First-principles data

formula & space group & method & remark & energy of mixing from InAl2C and InAl2B in the R-3m structure [meV/atom] \\
\hline
In₃Al₆BC₂ & C2/m, no. 12 & DFT (r2SCAN) & doubtful: the cell and its end members may not have kept one structure & -0.544 \\